Computed values

Ag2SnGeSi2P6 (P1), ordering with P1 symmetry, 57% of pairs unlike by hybrid DFT (HSE06) (remark: doubtful: it includes the strain energy of another functional's geometry) => relative energy taking the P1 atomic ordering with 71% unlike-species pairs as zero 0.788 meV atom⁻¹